Computed values

| Crystal | Symmetry | Functional | Result |
|---|---|---|---|
| ZnSi2PN5 | Cm, No. 8 | r²SCAN | E_f -0.80 eV per atom |
| AlTa3N4 | Pm-3m, No. 221 | r²SCAN | E_f -0.86 eV per atom |
| KMgHF2 | P63/mmc | r²SCAN+rVV10 | calculated density 2.61 g/cm3; formation energy with respect to competing phases 25 meV atom⁻¹; cohesive energy of the solid 3.89 eV per atom |
| Ga3Rh5O12 | R3, No. 146 | HSE | calculated minimum direct band gap 3.00 eV |